DFT results

## single Ru adatom at an A step (with a square microfacet) of Cu(111)
PBEsol results
remark: the adatom is metastable, as it's lower once it enters or rearranges the surface
E(step foot) − E(terrace): -1.188 eV

## single Mo adatom at an A step (with a square microfacet) of Rh(111)
r2SCAN+rVV10 results
remark: the adatom is metastable, as it's lower once it enters or rearranges the surface; the slab's magnetism may be an artefact
E(step foot) − E(terrace): -1.190 eV